Computed values

[vdW-DF-C09] BaMg2H6 (P4/mmm): conduction-band effective mass = 0.36 m_e
[GGA-PBEsol] SrBa3S4 (Cmmm) (remark: doubtful): conduction-band effective mass = 0.41 m_e
[GGA-PBEsol] Na2HgBrCl3 (No. 38): conduction-band effective mass = 0.43 m_e
[GGA-PBEsol] ordered Sc0.4In0.2Ga0.4N (No. 12): conduction-band effective mass = 0.54 m_e
[PBEsol+D3] MgHgZnS3 (No. 44): conduction-band effective mass = 0.14 m_e
[WC] Ca2Zn2AsS2Cl (No. 44) (remark: doubtful: it relaxed to a cell whose proportions differ from the given one's by over 8%): conduction-band effective mass = 0.30 m_e
[r2SCAN meta-GGA] ordered ZnSiSb0.5As1.5 (No. 5): conduction-band effective mass = 0.13 m_e
[r2SCAN meta-GGA] Zn2AlNO2 (No. 36): conduction-band effective mass = 0.27 m_e
[DFT-LDA] Ga2Se3S2 (No. 8): conduction-band effective mass = 0.19 m_e
[GGA-PBEsol] KRb2Cu3As2 (R-3m): conduction-band effective mass = 0.43 m_e
[rev-vdW-DF2] AlAsSiS (No. 156): conduction-band effective mass = 0.50 m_e
[HSE06 hybrid DFT] NaCuS (No. 194): conduction-band effective mass = 0.20 m_e